1. ordered Mg0.5Zn0.5Te (Pmc21): r²SCAN+rVV10 formation enthalpy -0.76 eV/atom
2. Cs2F6ScTl (Fm-3m): r²SCAN Cs 5p PDOS per atom integrated over occupied states 5.9, mean energy of the filled cesium 5p states measured from the valence band edge -6.40 eV, Tl 6s PDOS per atom integrated over occupied states 1.8, mean energy of the filled thallium 6s states measured from the valence band edge -1.88 eV, Tl 6p PDOS per atom integrated over occupied states 0.5, mean energy of the filled thallium 6p states measured from the valence band edge -3.81 eV